DFT results

According to r2SCAN+rVV10 shifted to the HSE06 gap, Ca2GeSe4 (P2_1, no. 4) has a theoretical onset–gap separation (E_onset − E_gap) of 0.34 eV, an energy at which direct absorption first reaches 10 per micrometre of 3.08 eV, a 589 nm absorption coefficient due to k-conserving transitions of 0.00 per μm and a photovoltaic efficiency limit of a 0.5 μm film from direct optical transitions of 8.2 %.
At the r2SCAN+rVV10 level, C12H16CoN2O6 (C2/c, no. 15) shows a number of 2p electrons per carbon atom in filled states of 2.5, a centre of gravity of the occupied C 2p states with respect to the top of the valence band of -5.99 eV, a number of 2p electrons per oxygen atom in filled states of 4.8 and a centre of gravity of the occupied O 2p states with respect to the top of the valence band of -4.92 eV.
At the r2SCAN meta-GGA level, MoFe5 (F-43m, no. 216) shows a formation energy of 0.17 eV/atom.
At the r2SCAN meta-GGA level, Ca3ZnIn12 (P4/mmm, no. 123) shows a modulus of rigidity (G) of 15.7 GPa, a Young's modulus E of 41.8 GPa, a transverse contraction ratio of 0.33, a ρ_calc of 6.44 g/cm³, a bulk modulus of 42.1 GPa and a universal elastic anisotropy (A_U) of 0.28.
At the r2SCAN meta-GGA level, Zr2Fe15Al2 (R-3m, no. 166) shows a DOS at the Fermi level of 0.65 per eV per atom.
At the r2SCAN meta-GGA level, Ba2Pd2In3 (C2/m, no. 12) shows a CIELAB lightness L* of 78, an a* coordinate in CIELAB color space of -1, a color parameter b* of 8 and a colour coordinate C* (CIELAB) of 8.
At the r2SCAN meta-GGA level, delafossite CuInO2 shows a number of 2p electrons per oxygen atom in filled states of 5.0 and a centre of gravity of the occupied O 2p states with respect to the top of the valence band of -4.38 eV.
At the r2SCAN+U level, CoSO4 (P3121) shows an elastic constant C11 of 39.4 GPa, an elastic constant C12 of 17.6 GPa, an elastic constant C13 of 20.2 GPa, an elastic constant C33 of 75.8 GPa, an elastic constant C44 of 16.7 GPa and an elastic constant C14 of -0.6 GPa.
At the r2SCAN meta-GGA level, La4Sn2O (I4/mmm, no. 139) shows a minimum La–O interatomic distance of 2.43 Å and a minimum La–Sn interatomic distance of 3.32 Å.
According to HSE06 hybrid DFT, Y2OCl3 (C2/m, no. 12) has a theoretical direct gap E_g^dir of 1.72 eV and a theoretical fundamental gap including spin–orbit effects of 1.72 eV.
At the r2SCAN meta-GGA level, La2YMgCo (P4/mmm) shows a bulk elastic modulus of 43 GPa.
According to r2SCAN meta-GGA, Zn2InSn2 (P4/mbm) has a number of 5s electrons per tin atom in filled states of 1.8, a Sn 5s-band center vs. E_F (occupied states) of -6.71 eV, a number of 5p electrons per tin atom in filled states of 2.7 and a Sn 5p-band center vs. E_F (occupied states) of -3.23 eV.
According to r2SCAN meta-GGA, NbPd2Ag (P4/mmm) has a ρλ product along the least favorable axis of 12.2 ×10⁻¹⁶ Ω m².
According to r2SCAN meta-GGA, Zr5Ru4Ga (P4/mmm, no. 123) has a formation energy of -0.66 eV/atom.
At the r2SCAN meta-GGA level, La2NiGe3 (Pmm2) shows a number of 4s electrons per germanium atom in filled states of 1.3, a Ge 4s-band center vs. E_F (occupied states) of -8.87 eV, a number of 4p electrons per germanium atom in filled states of 2.8 and a Ge 4p-band center vs. E_F (occupied states) of -2.92 eV.
At the r2SCAN meta-GGA level, Pt2Ga2Al (P-3m1, no. 164) shows a theoretical fundamental gap including spin–orbit effects of 0.00 eV.
According to r2SCAN meta-GGA, CaYIr2Al (Imm2, no. 44) has a formation energy of -0.84 eV/atom.
According to r2SCAN+U, Ta2VO6 (C2/m) has an elastic constant C46 of 8.5 GPa.
According to r2SCAN+rVV10, Cs3Pb2Br7 (I4/mmm) has a principal component of the electric field gradient at the lead site of -4.53 ×10²¹ V/m² and an EFG asymmetry parameter η at the Pb site of 0.00.
According to r2SCAN meta-GGA, Sr2CaPd2 (Immm, no. 71) (remark: metallic, and in good metals electrons carry most of the heat) has a Pugh's ratio B/G of 2.56, a longitudinal acoustic velocity of 3.21 km s⁻¹, a shear wave velocity of 1.63 km s⁻¹, an average sound speed v_avg of 1.82 km s⁻¹, a Debye temperature of 176 K and a minimal lattice thermal conductivity (k_min) of 0.38 W/(m·K).
According to r2SCAN+rVV10, C12H8O10P2W2 (P-1, no. 2) has an average volume of tungsten atoms by Bader partitioning of 13.6 Å^3, an average volume of hydrogen atoms by Bader partitioning of 7.2 Å^3, an average volume of carbon atoms by Bader partitioning of 11.4 Å^3, an average volume of phosphorus atoms by Bader partitioning of 14.5 Å^3 and an average volume of oxygen atoms by Bader partitioning of 19.4 Å^3.
At the r2SCAN+rVV10 level, K2CaUSe4 (P2/m) shows a formation energy of -1.79 eV/atom.
At the r2SCAN with spin–orbit coupling level, NaScZrO4 (Pmc2_1, no. 26) shows a r2SCAN gap with SOC of 4.38 eV.
At the r2SCAN meta-GGA level, CuRuF6 (P-1, no. 2) shows an electron band mass of 2.70 mₑ.